DFT results

* BaRhZn2Ge [P4/mmm]: r2SCAN ε_1 at 633 nm 8.4, ε″(633 nm) 14
* CaNi2SiP [P4/nmm]: r2SCAN ε_1 at 633 nm -4.1, ε″(633 nm) 10